Calculated properties

Compound	Case	Functional	Remark	Result
Tc–Ag pair (neutral atoms, isolated)	lowest-energy spin-unrestricted solution found	scalar-relativistic PBE0	unlike r2SCAN's	2M_S at R = 1.5 Å 2
an isolated pair of neutral Os and Bi atoms	lowest electronic state found, spin-unrestricted	scalar-relativistic LDA	unlike r2SCAN's	2M_S at R = 0.45 Å 3
an isolated pair of neutral Ca and Pd atoms	lowest electronic state found, spin-unrestricted	scalar-relativistic r2SCAN	-	2M_S at R = 1.4 Å 0.00; 2M_S at R = 1.5 Å 0.00; 2M_S at R = 1.6 Å 0.00; 2M_S at R = 1.8 Å 0.00; 2M_S at R = 2 Å 0.00
Rb–Ru pair (neutral atoms, isolated)	lowest-energy spin-unrestricted solution found	scalar-relativistic r2SCAN	-	2M_S at R = 0.8 Å 1; 2M_S at R = 0.9 Å 1; 2M_S at R = 1 Å 1; 2M_S at R = 1.1 Å 1; 2M_S at R = 1.2 Å 1; 2M_S at R = 1.3 Å 1
an isolated pair of neutral Cr and Os atoms	lowest electronic state found, spin-unrestricted	scalar-relativistic r2SCAN	-	2M_S at R = 1.3 Å 2; 2M_S at R = 1.4 Å 2; 2M_S at R = 1.5 Å 2; 2M_S at R = 1.6 Å 2
He–Be pair (neutral atoms, isolated)	lowest-energy spin-unrestricted solution found	scalar-relativistic PBE0	unlike r2SCAN's	2M_S at R = 0.125 Å 0.00; 2M_S at R = 0.6 Å 0.00; 2M_S at R = 0.7 Å 0.00; 2M_S at R = 0.8 Å 0.00; 2M_S at R = 0.9 Å 0.00
Br–Lu pair (neutral atoms, isolated)	lowest-energy spin-unrestricted solution found	scalar-relativistic MP2	unlike r2SCAN's	2M_S at R = 0.9 Å 0.00; 2M_S at R = 1 Å 2
Ga–Cd pair (neutral atoms, isolated)	lowest-energy spin-unrestricted solution found	scalar-relativistic r2SCAN	-	2M_S at R = 2.2 Å 1; 2M_S at R = 2.4 Å 1; 2M_S at R = 2.6 Å 1
Nb–Ir pair (neutral atoms, isolated)	lowest-energy spin-unrestricted solution found	scalar-relativistic Hartree-Fock	unlike r2SCAN's	2M_S at R = 0.35 Å 2; 2M_S at R = 0.8 Å 4; 2M_S at R = 1.2 Å 4
B–P pair (neutral atoms, isolated)	lowest-energy spin-unrestricted solution found	scalar-relativistic r2SCAN	-	2M_S at R = 0.8 Å 0.00; 2M_S at R = 0.9 Å 0.00; 2M_S at R = 1 Å 0.00; 2M_S at R = 1.1 Å 0.00; 2M_S at R = 1.2 Å 0.00; 2M_S at R = 1.3 Å 0.00
an isolated pair of neutral O and La atoms	lowest electronic state found, spin-unrestricted	scalar-relativistic r2SCAN	-	2M_S at R = 0.2 Å 1; 2M_S at R = 0.25 Å 1; 2M_S at R = 0.3 Å 1; 2M_S at R = 0.4 Å 3; 2M_S at R = 0.45 Å 3; 2M_S at R = 0.5 Å 3
Cs–Pt pair (neutral atoms, isolated)	lowest-energy spin-unrestricted solution found	scalar-relativistic r2SCAN	-	2M_S at R = 0.4 Å 3; 2M_S at R = 0.45 Å 3; 2M_S at R = 0.5 Å 3; 2M_S at R = 0.6 Å 3; 2M_S at R = 0.7 Å 3; 2M_S at R = 0.8 Å 3
an isolated pair of neutral Nb and Ba atoms	lowest electronic state found, spin-unrestricted	scalar-relativistic r2SCAN	-	2M_S at R = 0.9 Å 1; 2M_S at R = 1 Å 1; 2M_S at R = 1.1 Å 1; 2M_S at R = 1.2 Å 3; 2M_S at R = 1.3 Å 3; 2M_S at R = 1.4 Å 3
N–Al pair (neutral atoms, isolated)	lowest-energy spin-unrestricted solution found	scalar-relativistic MP2	unlike r2SCAN's	2M_S at R = 0.125 Å 2; 2M_S at R = 1.5 Å 0.00
Li–Ba pair (neutral atoms, isolated)	lowest-energy spin-unrestricted solution found	scalar-relativistic r2SCAN	-	2M_S at R = 0.8 Å 3; 2M_S at R = 0.9 Å 3; 2M_S at R = 1 Å 3; 2M_S at R = 1.1 Å 3; 2M_S at R = 1.2 Å 3; 2M_S at R = 1.3 Å 3
Be–Ar pair (neutral atoms, isolated)	lowest-energy spin-unrestricted solution found	scalar-relativistic r2SCAN	-	2M_S at R = 2.2 Å 0.00; 2M_S at R = 2.4 Å 0.00; 2M_S at R = 2.6 Å 0.00; 2M_S at R = 2.8 Å 0.00; 2M_S at R = 3 Å 0.00; 2M_S at R = 3.25 Å 0.00